- (100) FeGeTe₄Tl₂ surface (#121), 12.3 Å thick layer: DFT (PBE) net spin moment 0.50 Bohr magnetons per atom
- CoMoSi (#216): DFT (PBEsol) net spin moment 0.18 Bohr magnetons per atom
- (110) CoFe surface (#221), 4.0 Å thick layer: DFT (r2SCAN) net spin moment 2.35 Bohr magnetons per atom
- NiAg (Pm-3m): DFT (PBE) net spin moment 0.10 Bohr magnetons per atom
- TiInO3 (R3c): PBE+rVV10L net spin moment 0.14 Bohr magnetons per atom
- Mn₃Sn (#194): DFT (LDA) net spin moment 1.47 Bohr magnetons per atom
- Br₂CoCrS₂ (#25), 2D sheet, 1-layer-thick film: DFT (LDA) net spin moment 0.49 Bohr magnetons per atom
- Co (Fm-3m): WC net spin moment 1.62 Bohr magnetons per atom; vs measured: saturation moment per atom 1.7 μB (fcc, bulk phase value)
- Ca₂Ir₂O₅S (#8): DFT (PBE) net spin moment 0.18 Bohr magnetons per atom
- (010) Al₂CeLaSi₂ surface (#44), 4.3 Å thick layer: DFT (PBE) net spin moment 0.25 Bohr magnetons per atom
- (010) MnPd₄Zn surface (#11), 8.3 Å thick layer: DFT (LDA) (remark: not the ground state) net spin moment 0.79 Bohr magnetons per atom
- Al₆Co₂Cu₃Rh (#65): WC (remark: doubtful) net spin moment 0.00 Bohr magnetons per atom
- (010) MnMo surface (#65), 6.4 Å thick layer: DFT (PBE) (remark: doubtful) net spin moment 0.63 Bohr magnetons per atom
- CoNiPd, slab model of the (112̄0) surface, roughly 8 Å in thickness, outermost Pd sites occupied by In: DFT (PBEsol) net spin moment 0.84 Bohr magnetons per atom
- (112̄0) NiAs-type chromium monotelluride surface, 8.1 Å thick layer: DFT (LDA) net spin moment 1.68 Bohr magnetons per atom
- (100) FeNi surface (#59), 3.8 Å thick layer: DFT (r2SCAN) net spin moment 1.90 Bohr magnetons per atom